| Compound | Space group | Functional | Result |
|---|---|---|---|
| Zr2NbI6 | P-1 | r2SCAN+D4 | ΔE_f -0.9 eV/atom |
| LaHCl₂ | P6₃/mmc, no. 194 | r2SCAN+rVV10 | density 3.87 g/cm³; formation energy with respect to competing phases -9 meV atom⁻¹; energy of cohesion 4.46 eV/atom |